B2 RuAl (space group Pm-3m), +0.5% biaxial strain in the (111) plane
functional: PET-MAD-S 1.6 (machine-learned potential)
lowest optical phonon at the zone centre (negative if imaginary): 312.2 cm⁻¹

ScIn2AlO6 (space group R3, #146), +1% uniaxial strain along [0001]
functional: DFT (PBEsol)
remark: doubtful
hole mass (harmonic mean over directions): 2.271 m_e

ordered Hf0.8Zr0.2N (space group R-3m, #166)
functional: PET-MAD-S 1.6 (machine-learned potential)
lowest optical phonon at the zone centre (negative if imaginary): 79.34 cm⁻¹

B2 PdLi, +1% biaxial strain in the (001) plane
functional: r2SCAN meta-GGA
lowest optical phonon at the zone centre (negative if imaginary): 373.2 cm⁻¹

GeZrSi2O8 (space group Amm2, #38), at 1.5 GPa
functional: DFT (PBEsol)
computed band gap: 3.29 eV

ordered Sn0.125Si0.375Ge0.5 (space group Amm2, #38), +2.4% biaxial strain in the (001) plane, other dimensions held
functional: r2SCAN meta-GGA
mean distance to the nearest neighbour: 2.462 Å
shortest distance from Ge to its first shell of neighbours: 2.415 Å
longest distance from Ge to its first shell of neighbours: 2.621 Å

ordered GaP0.5As0.5 (space group P-4m2, #115), on the lattice of In2PAs
functional: GFN1-xTB (tight binding)
shear modulus (Hill average): 25.02 GPa
Young's modulus (Hill average): 57.66 GPa
elastic constant C11: 63.12 GPa
elastic constant C12: 7.42 GPa
elastic constant C13: 12.76 GPa
elastic constant C33: 56.63 GPa

InCuO (space group Cmme, #67), at 3 GPa
functional: DFT (PBEsol)
volume: 15.3 Å³ per atom

AuGaSSe (space group I212121)
functional: DFT (PBE)
lowest optical phonon at the zone centre (negative if imaginary): -30.81 cm⁻¹

Be2MgZn2O5 (space group Cm)
functional: HSE06@PBE
computed band gap: 4.17 eV

Ti4CN3 (space group C2/m, #12), -1% biaxial strain in the (010) plane
functional: GFN1-xTB (tight binding)
energy relative to the unstrained cell: 2.338 meV/atom
mean in-plane stress, positive in tension: -4.322 GPa

4H-SiC (space group P63mc), started as P63mc (form 1)
functional: SCAN
remark: doubtful: it includes the strain energy of another functional's geometry
energy relative to the R3m structure: -1.56 meV/atom

Janus MoSSe, on the lattice of GeSSe
functional: DFT-LDA
remark: doubtful
density of states within about 0.2 eV of the Fermi level: 0.425 states/eV per atom

CrTaSe4, sheet
functional: DFT (PBEsol)
density of states within about 0.2 eV of the Fermi level: 0.387 states/eV per atom
spin polarisation near the Fermi level: 12.51 %
largest spin moment on one atom: 2.493 μB

Mg4TeO7 (space group F-43m, #216), -2.4% biaxial strain in the (001) plane
functional: DFT (PBEsol)
mean electron effective mass: 0.29 electron masses

In2B2PBi3 (space group Pmm2, #25)
functional: PET-MAD-S 1.6 (machine-learned potential)
remark: doubtful: it relaxed to a cell whose proportions differ from the given one's by over 8%; without LO-TO splitting
highest zone-center phonon frequency: 720 cm⁻¹

ordered Zr0.5Hf0.5O2 (space group R-3m, #166)
functional: DFT (PBEsol)
shear modulus (Hill average): 115.9 GPa
Young's modulus (Hill average): 303.2 GPa
elastic constant C11: 410.5 GPa
elastic constant C12: 163.1 GPa
elastic constant C13: 216.1 GPa

In2AlGaO6 (space group R3, #146), +2% biaxial strain in the (0001) plane
functional: DFT (PBEsol)
energy relative to the unstrained cell: 10.49 meV/atom
mean in-plane stress, positive in tension: 7.996 GPa

ordered Sn0.5Si0.125Ge0.375 (space group P3m1, #156), +3% biaxial strain in the (0001) plane
functional: PBE+rVV10L
density of states within about 0.2 eV of the Fermi level: 0.104 states/eV per atom

Ba3SrMn4O12 (space group P-3m1)
functional: rSCAN
remark: not the ground state
net magnetic moment: 0.60 μB per atom

Sr3Hg (space group Fm-3m, #225)
functional: DFT (PBE)
density: 4.722 g/cm³
mean distance to the nearest neighbour: 3.755 Å
lattice constant a: 8.671 Å
mean distance from the Hg site to its 8 nearest neighbours: 3.755 Å

ordered Bi2Te1.5Se1.5, sheet, +2.25% biaxial strain in its plane
functional: MACE-MPA-0 (machine-learned potential)
energy relative to the unstrained cell: 6.840 meV/atom
mean in-plane stress, positive in tension: 1.437 N/m

PtCrO2 (space group C2/m, #12)
functional: DFT (PBEsol)
lattice constant a: 4.819 Å
lattice constant b: 2.914 Å
lattice constant c: 6.308 Å
density: 10.78 g/cm³
mean distance to the nearest neighbour: 1.968 Å
β of the conventional cell: 103.9 °

KBiO2 (space group R-3m)
functional: RPBE
computed smallest direct gap: 1.677 eV